First-principles data

When the reaction Al(N(CH3)2)3* + Co(tmeda)Cl2* → Al(N(CH3)2)3Cl* + Co(tmeda)Cl* on Al/Co-terminated CoAl(110) (tmeda: tetramethylethylenediamine) is calculated with optB88-vdW//rev-vdW-DF2 (remark: this method puts whole depositions too far uphill), the reaction energy (each species adsorbed separately) is -0.37 eV.
We ran optB86b-vdW on an R-type MoSe2 homobilayer with AbA AbA stacking (biaxially strained by +2%, stacking written from the bottom layer up, anion sites capitalized) (remark: not checked against measurements; sensitive to the choice of valence shells) and found that its energy relative to AbA BcB stacking is 81.42 meV per unit cell and its interlayer spacing between the facing atomic planes is 3.783 Å.
We ran r2SCAN+rVV10 on a free-standing (110) film of 5 cation layers cut from zinc blende (F-43m) GaN (indexed on a 4.5 × 4.5 × 4.5 Å cell, bare) (remark: not checked against measurements) and found that its surface stress along the cell's 3.18 Å edge (positive if tensile) is -0.95 N/m, its surface stress perpendicular to the cell's 3.18 Å edge (positive if tensile) is 0.03 N/m and its magnitude of the shear surface stress along the cell's 3.18 Å edge is 0.01 N/m.
We ran LDA on Y-Ta co-doped m-Hf0.5Zr0.5O2 (P21/c), 6.25 cat% Y and 6.25 cat% Ta (on a (001) polar-phase template at +2% epitaxial strain, in its own energetically favored orientation, one Hf14Zr14Y2Ta2O64 quasirandom configuration) (remark: not checked against measurements) and found that its shortest edge of the pseudocubic cell is 5.098 Å, its middle edge of the pseudocubic cell is 5.107 Å and its longest edge of the pseudocubic cell is 5.306 Å.
When a C atom (bonded to 3 H and O) of intact adsorbed MeOH on bare Ru(0001) (coverage 0.99 per nm²) is calculated with RPBE ΔSCF on r2SCAN+rVV10 geometries (remark: not checked against measurements), the core-level C 1s binding-energy shift (relative to C bonded to 3 H and O in gaseous MeOH, after adding the adsorbate-free surface's work function) is -1.41 eV.
When w-AlN with 41.7% Sc on the cation sublattice, ordered as complete columns parallel to c (unstressed, Al28Sc20N48 simulation cell, polarization switching of 48 f.u. along the lowest unconstrained path identified) is calculated with HSE06 on r2SCAN+rVV10 geometries, the calculated band gap (at the transition state) is 2.84 eV.
We ran ωB97M-V//ωB97X-D3(BJ) on the product complex of the gas-phase ligand exchange RhCp(CO)2 + AlH3 → RhH(CO)2 + AlH2Cp (multiplicity = 1) (remark: not checked against measurements) and found that its enthalpy at 298 K relative to the separated reactants is -102.8 kJ/mol.
When one CO2 molecule in a-C:H network whose H atomic fraction is 36% (represented by C96H54) (at rest in the lowest-energy site of one cell, centered 2.05 Å from the nearest atom of the pristine glass, shortest contact O–H 2.27 Å) is calculated with r2SCAN+rVV10 (remark: the glass is a bond-switching model; for the intact gas, which may also react with the glass), the Bader charge of the molecule is -0.07 e, the longest bond length in the molecule is 1.171 Å, the largest displacement of an atom of the glass is 0.24 Å and the strain energy of the glass is 0.11 eV.
When one impact of a neutral 25 eV Cl atom on W(110) without adsorbates (incident along the normal, on a line that passes 0.87 Å from W at the top and 0.84 Å from W 2.1 Å below the top, slab at 0 K) is calculated with r2SCAN molecular dynamics (remark: not checked against measurements; one trajectory, not a mean), the kinetic energy of the reflected Cl is 14.20 eV, the share of its energy that the reflected Cl keeps is 56.8 %, the exit angle of the reflected Cl (from the normal) is 48 degrees and the scattering angle of the reflected Cl (from its incident direction) is 132 degrees.
We ran r2SCAN + Boltzmann transport on 9R Li and found that its phonon-limited resistivity at 673 K (along a) is 21.7 μΩ cm, its phonon-limited resistivity at 673 K (along c) is 20.6 μΩ cm and its phonon-limited resistivity at 673 K (averaged over directions) is 21.3 μΩ cm.
When Br substituting for one Cu atom at a depth of 3.6 Å in Cu(100) is calculated with RPBE on rescaled rev-vdW-DF2 geometries (remark: the same calculation in rev-vdW-DF2 missed its lab check on pure metals), the substitution energy (Br taken from gaseous HBr minus ½ H2, Cu returned to solid Cu) is 2.66 eV and the segregation energy (from the like site 5.4 Å deep, negative if this site is favored) is 0.10 eV.
We ran RPBE at r2SCAN's lattice on C on Al's site next to F on O's site in α-Al2O3 (R-3c) (charge +2, C1 symmetry, local vibrational mode: the 2nd highest of 3) (remark: its lab check passed, but had no case like this) and found that its harmonic wavenumber is 1362 cm-1.